First-principles data

compound & symmetry & case & method & remark & result \\
\hline
aluminum antimonide & No. 136 & uniaxial strain ε = -1% along [110] & PBEsol & - & energy relative to the unstrained cell 0.456 meV/atom; uniaxial stress, positive in tension -0.449 GPa \\
Ni$_{2}$PdRu & No. 123 & - & r2SCAN & doubtful: a missing or small moment may come from starting with too little spin, or none; without LO-TO splitting & highest zone-center phonon frequency 249 cm-1 \\
GeSi$_{4}$Sn & No. 44 & at a pressure of 2 GPa & LDA & - & calculated band gap 0.16 eV \\
CuNi & No. 166 & - & AM05 & - & volume 10.8 Å³/atom \\